Computed values

compound & symmetry & system & theory & remark & result \\
\hline
cubic NaTi2O4 & Fd-3m & neutral sodium vacancy (V_Na), cell size N_atoms = 28 & PBEsol+DMFT & - & largest persistent d-electron local moment in the paramagnet 0.332 μB; largest instantaneous d-electron local moment 1.321 μB \\
rhombohedral MgCr5Te6Se2 & R3m & - & PBEsol+DMFT & - & largest persistent d-electron local moment in the paramagnet 4.422 μB; largest instantaneous d-electron local moment 4.497 μB \\
monoclinic Sr2Ni2Sn2N & C2/m & - & PBEsol+DMFT & - & largest persistent d-electron local moment in the paramagnet 0.073 μB; largest instantaneous d-electron local moment 1.035 μB; quasiparticle mass renormalization 1.190 \\
tetragonal ScZr4Co5 & P4/mmm & - & PBEsol+DMFT & - & largest persistent d-electron local moment in the paramagnet 0.573 μB; largest instantaneous d-electron local moment 1.521 μB; quasiparticle mass renormalization 1.834 \\
trigonal NbW4CN4 & P3m1 & phosphorus substituting for nitrogen (P_N) (site 3 of 4), 25% P-doped & PBEsol+DMFT & - & largest persistent d-electron local moment in the paramagnet 0.088 μB; largest instantaneous d-electron local moment 1.692 μB \\
tetragonal Ti2ZnAl(110) & P4/mmm & t_film = 3.9 Å & PBEsol+DMFT & - & largest persistent d-electron local moment in the paramagnet 0.720 μB; largest instantaneous d-electron local moment 1.809 μB; quasiparticle mass renormalization 1.879 \\
cubic PbNbF6 & Fm-3m & vanadium substituting for niobium, 1/4 substitution & PBEsol+DMFT & - & largest persistent d-electron local moment in the paramagnet 1.971 μB; largest instantaneous d-electron local moment 2.113 μB \\
monoclinic AgMnO2(010) & C2/m & t_film = 8.6 Å & PBEsol+DMFT & not the ground state & largest persistent d-electron local moment in the paramagnet 3.929 μB; largest instantaneous d-electron local moment 4.005 μB \\
δ-Pd2Al3 & P-3m1 & V substituting for Al (6-fold site), 1 in 18 & PBEsol+DMFT & - & largest persistent d-electron local moment in the paramagnet 2.357 μB; largest instantaneous d-electron local moment 2.727 μB \\
tetragonal In2CuMnS4 & I-42m & aluminum substituting for manganese (Al_Mn), 1/4 substitution & PBEsol+DMFT & - & largest persistent d-electron local moment in the paramagnet 3.931 μB; largest instantaneous d-electron local moment 4.005 μB \\
Fe3Co2 & I4/mmm & (001) surface, 21.1 Å film & PBEsol+DMFT & - & largest persistent d-electron local moment in the paramagnet 2.753 μB; largest instantaneous d-electron local moment 2.898 μB \\
CsCl-type iron monoaluminide & - & tungsten substituting for aluminum (W_Al), 1/16 substitution & PBEsol+DMFT & - & largest persistent d-electron local moment in the paramagnet 0.607 μB; largest instantaneous d-electron local moment 1.730 μB \\
orthorhombic Sr2MnNi3Ge4 & C222 & zinc substituting for nickel (Zn_Ni) (5-fold site), 1/9 substitution & PBEsol+DMFT & - & largest persistent d-electron local moment in the paramagnet 3.064 μB; largest instantaneous d-electron local moment 3.342 μB \\
monoclinic ordered TiSi0.75Ge0.25 & P2/m & - & PBEsol+DMFT & - & largest persistent d-electron local moment in the paramagnet 0.115 μB; largest instantaneous d-electron local moment 1.619 μB \\
RhCo4 & I4/mmm & - & PBEsol+DMFT & - & largest persistent d-electron local moment in the paramagnet 0.776 μB; largest instantaneous d-electron local moment 1.640 μB; quasiparticle mass renormalization 2.174 \\
tetragonal Y2RuF2(100) & I4/mmm & t_film = 12.2 Å & PBEsol+DMFT & - & largest persistent d-electron local moment in the paramagnet 0.112 μB; largest instantaneous d-electron local moment 1.408 μB; quasiparticle mass renormalization 1.079 \\
WV2O6 & P42/mnm & - & PBEsol+DMFT & - & largest persistent d-electron local moment in the paramagnet 1.908 μB; largest instantaneous d-electron local moment 2.151 μB \\
orthorhombic sodium nickelate & Pmmn & - & PBEsol+DMFT & - & largest persistent d-electron local moment in the paramagnet 0.988 μB; largest instantaneous d-electron local moment 1.326 μB \\
K2PdF3Cl & Amm2 & In substituting for Pd, 1 in 4 & PBEsol+DMFT & - & largest persistent d-electron local moment in the paramagnet 1.765 μB; largest instantaneous d-electron local moment 1.824 μB \\
K2BaCuN6O12 & Fmmm & - & PBEsol+DMFT & - & largest persistent d-electron local moment in the paramagnet 0.341 μB; largest instantaneous d-electron local moment 0.633 μB \\
rhombohedral Pd3Te2(0001) & R32 & t_film = 7.9 Å & PBEsol+DMFT & - & largest persistent d-electron local moment in the paramagnet 0.049 μB; largest instantaneous d-electron local moment 0.746 μB; quasiparticle mass renormalization 1.045 \\
L21 TiCo2Al & - & - & PBEsol+DMFT & - & largest persistent d-electron local moment in the paramagnet 0.360 μB; largest instantaneous d-electron local moment 1.583 μB; quasiparticle mass renormalization 1.676 \\
1T-niobium diselenide & - & lead substituting for niobium (Pb_Nb), 25% Pb-doped & PBEsol+DMFT & - & largest persistent d-electron local moment in the paramagnet 0.133 μB; largest instantaneous d-electron local moment 1.695 μB \\
tetragonal dititanium carbide & I4_1/amd & gallium substituting for titanium (Ga_Ti), 1/16 substitution & PBEsol+DMFT & - & largest persistent d-electron local moment in the paramagnet 0.111 μB; largest instantaneous d-electron local moment 1.570 μB \\